{"formula": "Pt3S2Se2Te2", "sg": "P3m1", "xc": "rev-vdW-DF2", "theoretical band gap [eV]": 0.00}
{"formula": "BiPbAu", "sg": "P3m1", "xc": "WC", "density of states within about 0.2 eV of the Fermi level [states/eV per atom]": 0.441, "mean Fermi velocity [10⁵ m/s]": 8.670}